First-principles data

ZrAu2Zn (space group Pmmn)
functional: r²SCAN
colour CIELAB (L*): 75
colour CIELAB (a*): 2
colour CIELAB (b*): 5
colour CIELAB (C*): 5

Pd7AsP2 (space group I4/mmm)
functional: r²SCAN
colour CIELAB (L*): 79
colour CIELAB (a*): 0.00
colour CIELAB (b*): 7
colour CIELAB (C*): 7

Ru4Rh2Pt3 (space group C2/m)
functional: r²SCAN
colour CIELAB (L*): 91
colour CIELAB (a*): 0.00
colour CIELAB (b*): 1
colour CIELAB (C*): 1

NbZnAl2 (space group I-4m2)
functional: r²SCAN
colour CIELAB (L*): 72
colour CIELAB (a*): 0.00
colour CIELAB (b*): -2
colour CIELAB (C*): 2

Ca4Ni3Bi8 (space group P-4m2, No. 115)
functional: r2SCAN+rVV10
colour CIELAB (L*): 80
colour CIELAB (a*): 5
colour CIELAB (b*): 12
colour CIELAB (C*): 13

In2Ga3Bi2 (space group C2/m, No. 12)
functional: r2SCAN+rVV10
colour CIELAB (L*): 91
colour CIELAB (a*): 1
colour CIELAB (b*): 1
colour CIELAB (C*): 1

Sr2PtAu3Al4 (space group P-4m2)
functional: r²SCAN
colour CIELAB (L*): 85
colour CIELAB (a*): -1
colour CIELAB (b*): 2
colour CIELAB (C*): 3

Mg2Cu3Ga4 (space group Fmmm, No. 69)
functional: r²SCAN
colour CIELAB (L*): 89
colour CIELAB (a*): 1
colour CIELAB (b*): 0.00
colour CIELAB (C*): 1

Co2Pd2O7 (space group Fd-3m)
functional: r2SCAN+U
colour CIELAB (L*): 58
colour CIELAB (a*): 1
colour CIELAB (b*): -16
colour CIELAB (C*): 16

LaMg9Rh3 (space group C2/m, No. 12)
functional: r²SCAN
colour CIELAB (L*): 81
colour CIELAB (a*): 2
colour CIELAB (b*): 1
colour CIELAB (C*): 2

PdAuSe4 (space group C2/m, No. 12)
functional: r²SCAN
colour CIELAB (L*): 88
colour CIELAB (a*): -1
colour CIELAB (b*): 2
colour CIELAB (C*): 2

Sc2IrAuC (space group P4/mmm, No. 123)
functional: r²SCAN
colour CIELAB (L*): 74
colour CIELAB (a*): -1
colour CIELAB (b*): 9
colour CIELAB (C*): 9

LaNi2RhGa4 (space group R-3m, No. 166)
functional: r²SCAN
colour CIELAB (L*): 76
colour CIELAB (a*): 2
colour CIELAB (b*): -1
colour CIELAB (C*): 2

CrNi2Si3 (space group Pmc21, No. 26)
functional: r²SCAN
colour CIELAB (L*): 73
colour CIELAB (a*): 0.00
colour CIELAB (b*): 2
colour CIELAB (C*): 2

HfNi4Al8 (space group I4/mmm, No. 139)
functional: r²SCAN
colour CIELAB (L*): 78
colour CIELAB (a*): 0.00
colour CIELAB (b*): 5
colour CIELAB (C*): 5

Sb4Te2S (space group R-3m)
functional: r2SCAN+rVV10
colour CIELAB (L*): 83
colour CIELAB (a*): -2
colour CIELAB (b*): -3
colour CIELAB (C*): 4

CePd2Al3 (space group P6/mmm, No. 191)
functional: r²SCAN
colour CIELAB (L*): 73
colour CIELAB (a*): 10
colour CIELAB (b*): 8
colour CIELAB (C*): 13

Hf2WB6 (space group P6/mmm)
functional: r²SCAN
colour CIELAB (L*): 76
colour CIELAB (a*): 3
colour CIELAB (b*): 9
colour CIELAB (C*): 10

TaAl (space group P21/m, No. 11)
functional: r²SCAN
colour CIELAB (L*): 76
colour CIELAB (a*): 2
colour CIELAB (b*): 1
colour CIELAB (C*): 2

BaAgInSn2 (space group I-4m2, No. 119)
functional: r²SCAN
colour CIELAB (L*): 80
colour CIELAB (a*): 1
colour CIELAB (b*): 1
colour CIELAB (C*): 2

ScMg2Pd3 (space group Cmmm, No. 65)
functional: r²SCAN
colour CIELAB (L*): 79
colour CIELAB (a*): 6
colour CIELAB (b*): 11
colour CIELAB (C*): 12

In4Sn3 (space group R-3m, No. 166)
functional: r²SCAN
colour CIELAB (L*): 95
colour CIELAB (a*): 0.00
colour CIELAB (b*): 0.00
colour CIELAB (C*): 0.00

BaCaMg2Ga2 (space group P-3m1, No. 164)
functional: r²SCAN
colour CIELAB (L*): 75
colour CIELAB (a*): 5
colour CIELAB (b*): -4
colour CIELAB (C*): 6

BaCa2Mg2Sn2 (space group R-3m)
functional: r²SCAN
colour CIELAB (L*): 77
colour CIELAB (a*): -5
colour CIELAB (b*): -5
colour CIELAB (C*): 7